Within DFT (r2SCAN), Fe80B12Nb8 metallic glass (remark: a learned potential made the glass) is found to have a harmonic heat capacity (500 K) of 0.446 J/(g K) and a harmonic heat capacity (600 K) of 0.452 J/(g K). a-Sb35Se38Te27 was studied in r2SCAN+rVV10 (remark: a learned potential made the glass), where its harmonic heat capacity (100 K) equals 0.187 J/(g K), its harmonic heat capacity (150 K) equals 0.210 J/(g K), its harmonic heat capacity (200 K) equals 0.219 J/(g K), its harmonic heat capacity (250 K) equals 0.224 J/(g K), its harmonic heat capacity (300 K) equals 0.226 J/(g K) and its harmonic heat capacity (400 K) equals 0.229 J/(g K). Within r2SCAN+rVV10, amorphous Hf50Mg26Al24 oxynitride with 50% N (remark: a learned potential made the glass) is found to have a harmonic heat capacity (500 K) of 0.413 J/(g K) and a harmonic heat capacity (600 K) of 0.429 J/(g K). Within r2SCAN+rVV10, a-C70H30 (density 2.146 g/cm³) (remark: a learned potential made the glass) is found to have a harmonic heat capacity (100 K) of 0.154 J/(g K), a harmonic heat capacity (150 K) of 0.314 J/(g K), a harmonic heat capacity (200 K) of 0.493 J/(g K), a harmonic heat capacity (250 K) of 0.680 J/(g K), a harmonic heat capacity (300 K) of 0.867 J/(g K) and a harmonic heat capacity (400 K) of 1.21 J/(g K). Within r2SCAN+rVV10, amorphous 66.7SiO2–26.7B2O3–6.7P2O5 (mol%) (remark: a learned potential made the glass) is found to have a harmonic heat capacity (500 K) of 1.04 J/(g K) and a harmonic heat capacity (600 K) of 1.12 J/(g K). amorphous Ge30Te38Se32 was studied in r2SCAN+rVV10 (remark: a learned potential made the glass), where its harmonic heat capacity (100 K) equals 0.192 J/(g K), its harmonic heat capacity (150 K) equals 0.223 J/(g K), its harmonic heat capacity (200 K) equals 0.238 J/(g K), its harmonic heat capacity (250 K) equals 0.245 J/(g K), its harmonic heat capacity (300 K) equals 0.250 J/(g K) and its harmonic heat capacity (400 K) equals 0.255 J/(g K). Within r2SCAN+rVV10, amorphous 72.4In2O3–27.6SiO2 (mol%) (remark: a learned potential made the glass) is found to have a harmonic heat capacity (100 K) of 0.173 J/(g K), a harmonic heat capacity (150 K) of 0.250 J/(g K), a harmonic heat capacity (200 K) of 0.309 J/(g K), a harmonic heat capacity (250 K) of 0.353 J/(g K), a harmonic heat capacity (300 K) of 0.386 J/(g K) and a harmonic heat capacity (400 K) of 0.428 J/(g K). Within r2SCAN+rVV10, a-Sb50Ge17Se33 (remark: a learned potential made the glass) is found to have a harmonic heat capacity (500 K) of 0.248 J/(g K) and a harmonic heat capacity (600 K) of 0.249 J/(g K). a-Ge30S49Te21 was studied in r2SCAN+rVV10 (remark: a learned potential made the glass), where its harmonic heat capacity (100 K) equals 0.224 J/(g K), its harmonic heat capacity (150 K) equals 0.282 J/(g K), its harmonic heat capacity (200 K) equals 0.317 J/(g K), its harmonic heat capacity (250 K) equals 0.338 J/(g K), its harmonic heat capacity (300 K) equals 0.352 J/(g K) and its harmonic heat capacity (400 K) equals 0.366 J/(g K). Within DFT (r2SCAN), Co74B19C7 metallic glass (remark: a learned potential made the glass) is found to have a harmonic heat capacity (500 K) of 0.501 J/(g K) and a harmonic heat capacity (600 K) of 0.512 J/(g K). a-Si0.68Ca0.32O0.609N0.714 was studied in r2SCAN+rVV10 (remark: a learned potential made the glass), where its harmonic heat capacity (500 K) equals 0.909 J/(g K) and its harmonic heat capacity (600 K) equals 0.963 J/(g K). amorphous Zn35In26Si26Hf13 oxide was studied in r2SCAN+rVV10 (remark: a learned potential made the glass), where its harmonic heat capacity (500 K) equals 0.509 J/(g K) and its harmonic heat capacity (600 K) equals 0.529 J/(g K).